α-cristobalite SiO2(101) with 4.9 F per nm², etch step (*O)2SiF2 + Cl(g) → (*O)SiClF2 + *O• (Cl• breaking the Si-O back bond, from the Si side; once the site has reacted with 1 HF), 1.63 nm² cell | transition-state theory on r2SCAN+rVV10 (remark: this method missed its lab check on barriers; semilocal DFT tends to lower or remove radicals' barriers; without the halogen atom's spin-orbit coupling) | log10 of the rate per vacant site in s⁻¹ for barrier crossing from the gas phase, 1 Torr and 25 °C -15.9 | log10 of the rate per vacant site in s⁻¹ for barrier crossing from the gas phase, 1 Torr and 250 °C -7.2 | log10 of the rate per vacant site in s⁻¹ for barrier crossing from the gas phase, 1 Torr and 600 °C -2.4
hydroxylated monoclinic HfO₂(1̄11) with 2.3 terminal and 2.3 bridging OH/nm², reaction O-W(NtBu)2(NMe2)* + H2O → O-W(NtBu)2(OH)* + HNMe2 (co-reactant's ligand exchange; following O-H* + W(NtBu)2(NMe2)2 → O-W(NtBu)2(NMe2)* + HNMe2; the grafted W is bonded to two O of the surface), A = 1.31 nm² per surface cell | transition-state theory on HSE06-D3(BJ)//r2SCAN+rVV10 (remark: r2SCAN+rVV10 missed its lab check on barriers; a higher saddle may lie on the way; the barrier may be largely the molecule's release from another site) | log₁₀ of the rate of crossing the barrier from the gas, per free site, in s⁻¹, at p = 1 Torr and T = 300 °C -5.4 | log₁₀ of the rate of crossing the barrier from the gas, per free site, in s⁻¹, at p = 1 Torr and T = 400 °C -4.1 | log10 k (s⁻¹) for barrier crossing from the adsorbed state, 100 °C -14.3 | log10 k (s⁻¹) for barrier crossing from the adsorbed state, 200 °C -8.3 | log10 k (s⁻¹) for barrier crossing from the adsorbed state, 300 °C -4.4 | log10 k (s⁻¹) for barrier crossing from the adsorbed state, 400 °C -1.6
a-Si₃N₄ with 4.3 NH₂/nm² and 4.3 NH/nm², etch step (*N)2SiF2 + HF(g) → (*N)SiF3 + *NH (HF breaking the Si-N back bond, with a neighbouring group of the surface as the proton's relay; once the site has reacted with 1 HF), Si site with initial bond lengths Si-F 1.59, 1.60 Å and Si-N 1.72, 1.73 Å, breaking the 1.73 Å bond, 1.16 nm² cell | transition-state theory on HSE06-D3(BJ)//r2SCAN+rVV10 (remark: r2SCAN+rVV10 missed its lab check on barriers; its edge-sharing tetrahedra may be unusually reactive; one patch of a glass that a learned potential made; one site of one small amorphous model; the surface is metastable, as it has a lower form) | base-10 logarithm of the reaction rate in s⁻¹ per unoccupied site, starting from the gaseous reactant at 1 Torr and 250 °C -0.6 | base-10 logarithm of the reaction rate in s⁻¹ per unoccupied site, starting from the gaseous reactant at 1 Torr and 600 °C 1.0 | log₁₀ of the surface reaction rate constant k (s⁻¹) from the adsorbed state at 25 °C -5.8 | log₁₀ of the surface reaction rate constant k (s⁻¹) from the adsorbed state at 250 °C 2.5 | log₁₀ of the surface reaction rate constant k (s⁻¹) from the adsorbed state at 600 °C 6.9
I-Si(100) surface (2×1, 1 I on each dimer atom), etch step (*Si)2(*SiI)SiI + NH3(g) → (*Si)2(*SiI)Si(NH2) + HI(g) (NH3 replacing I), simulation cell of 1.18 nm² | transition-state theory on r2SCAN+rVV10 (remark: this method missed its lab check on barriers; a higher saddle may lie on the way; includes the strain of a crowded layer) | base-10 logarithm of the reaction rate in s⁻¹ per unoccupied site, starting from the gaseous reactant at 1 Torr and 25 °C -8.4 | base-10 logarithm of the reaction rate in s⁻¹ per unoccupied site, starting from the gaseous reactant at 1 Torr and 250 °C -4.1 | base-10 logarithm of the reaction rate in s⁻¹ per unoccupied site, starting from the gaseous reactant at 1 Torr and 600 °C -1.7 | log₁₀ of the surface reaction rate constant k (s⁻¹) from the adsorbed state at 25 °C -2.4
otherwise H-covered Ge(001)-2×1, reaction Si2H6(g) → SiH3* + SiH3* (dissociative adsorption; SiH3 goes to the Ge atom and SiH3 to the Sn atom) at neighbouring atoms of two dimers in one row (bare Ge and bare Sn), 2.56 nm² cell | transition-state theory on HSE06-D3(BJ)//r2SCAN+rVV10 with a ωB97M-V cluster correction (remark: r2SCAN+rVV10 missed its lab check on barriers; a lower path may exist) | log₁₀ of the rate of crossing the barrier from the gas, per free site, in s⁻¹, at p = 1 Torr and T = 300 °C -2.7 | log₁₀ of the rate of crossing the barrier from the gas, per free site, in s⁻¹, at p = 1 Torr and T = 400 °C -2.2 | log₁₀ of the rate of crossing the barrier from the gas, per free site, in s⁻¹, at p = 1 Torr and T = 500 °C -1.7 | log10 k (s⁻¹) for barrier crossing from the adsorbed state, 300 °C 3.1 | log10 k (s⁻¹) for barrier crossing from the adsorbed state, 400 °C 4.4 | log10 k (s⁻¹) for barrier crossing from the adsorbed state, 500 °C 5.3
bare Pt(111) surface, reaction NH3 → NH2* + H* (dissociative adsorption), A = 1.07 nm² per surface cell | transition-state theory on rev-vdW-DF2//r2SCAN+rVV10 (remark: r2SCAN+rVV10 missed its lab check on barriers; its electronic state is in doubt) | log₁₀ of the rate of crossing the barrier from the gas, per free site, in s⁻¹, at p = 1 Torr and T = 300 °C 1.4 | log₁₀ of the rate of crossing the barrier from the gas, per free site, in s⁻¹, at p = 1 Torr and T = 400 °C 1.6 | log10 k (s⁻¹) for barrier crossing from the adsorbed state, 100 °C -3.1 | log10 k (s⁻¹) for barrier crossing from the adsorbed state, 200 °C 0.2 | log10 k (s⁻¹) for barrier crossing from the adsorbed state, 300 °C 2.4 | log10 k (s⁻¹) for barrier crossing from the adsorbed state, 400 °C 4.0
Si₀.₅Ge₀.₅(100) with an Si-OH and an Ge-H end to every dimer, on alternate sides of the row, etch step (*GeH)(*Si)2Si(OH) + HF(g) → (*GeH)(*Si)SiF(OH) + *SiH (HF breaking the Si-Si back bond), initial-state d(Si–O) = 1.66 Å, d(Si–Si) = 2.35, 2.37 Å, d(Si–Ge) = 2.47 Å, 1.22 nm² surface cell | transition-state theory on r2SCAN+rVV10 (remark: this method missed its lab check on barriers; one random arrangement of the alloy) | log10 of the rate per vacant site in s⁻¹ for barrier crossing from the gas phase, 1 Torr and 250 °C -6.0 | log10 of the rate per vacant site in s⁻¹ for barrier crossing from the gas phase, 1 Torr and 600 °C -2.3 | log10 k (k in s⁻¹) at 25 °C, starting from the adsorbed state -13.5 | log10 k (k in s⁻¹) at 250 °C, starting from the adsorbed state -2.3 | log10 k (k in s⁻¹) at 600 °C, starting from the adsorbed state 3.8
bare (010) face of alpha-phase MoO₃, ligand transfer O* + WOF4 → O-WOF3* + F*, which hands F to a top Mo atom (originally bonded to 6 O), surface area of 1.29 nm² per cell | transition-state theory on RPBE//r2SCAN+rVV10 (remark: not checked against measurements; a higher saddle may lie on the way; a lower path may exist; the slab may be too thin) | log10 of the rate per vacant site in s⁻¹ for barrier crossing from the gas phase, 1 Torr and 150 °C -21.8 | log10 of the rate per vacant site in s⁻¹ for barrier crossing from the gas phase, 1 Torr and 250 °C -17.6 | log10 of the rate per vacant site in s⁻¹ for barrier crossing from the gas phase, 1 Torr and 350 °C -14.8
clean InN(0001)-(2×2) with In adatoms, reaction PH3(g) → PH2* + H* (dissociative adsorption; PH2 goes to the In rest atom and H to the In adatom) at an adatom and the nearest rest atom (bare In and bare In), A = 1.30 nm² per surface cell | transition-state theory on r2SCAN+rVV10 (remark: this method missed its lab check on barriers; its electronic state is in doubt) | log₁₀ of the rate of crossing the barrier from the gas, per free site, in s⁻¹, at p = 1 Torr and T = 400 °C 4.4 | log₁₀ of the rate of crossing the barrier from the gas, per free site, in s⁻¹, at p = 1 Torr and T = 550 °C 4.1 | log₁₀ of the rate of crossing the barrier from the gas, per free site, in s⁻¹, at p = 1 Torr and T = 700 °C 3.9
Ge(111) covered by 1 ML F (one per top Ge atom), etch step (*Ge)3GeF + NH3(g) → (*Ge)3Ge(NH2) + HF(g) (NH3 replacing F), surface area of 1.25 nm² per cell | transition-state theory on RPBE//r2SCAN+rVV10 (remark: r2SCAN+rVV10 missed its lab check on barriers; the products lie above the transition state; the saddle may be that of another motion) | log10 of the rate per vacant site in s⁻¹ for barrier crossing from the gas phase, 1 Torr and 250 °C -1.1 | log10 of the rate per vacant site in s⁻¹ for barrier crossing from the gas phase, 1 Torr and 600 °C 0.1 | log10 of the rate constant (s⁻¹) from an intermediate at 25 °C 5.8
4H-SiC(112̄0) (rest of the surface covered with H), reaction SiH2(g) + CH3* → CH2(SiH3)* (insertion in a surface bond) at a surface Si atom, hydrogen attached to an adjacent carbon atom, in-plane cell area 1.07 nm² | transition-state theory on rev-vdW-DF2//r2SCAN+rVV10 (remark: not checked against measurements) | base-10 logarithm of the forward reaction rate (s⁻¹ per vacant site) for the gaseous reactant at 1 Torr and 1100 °C 1.9 | base-10 logarithm of the forward reaction rate (s⁻¹ per vacant site) for the gaseous reactant at 1 Torr and 1350 °C 2.2 | base-10 logarithm of the forward reaction rate (s⁻¹ per vacant site) for the gaseous reactant at 1 Torr and 1600 °C 2.4 | log10 k for the surface reaction of the adsorbed reactant (k in s⁻¹, 1100 °C) 10.3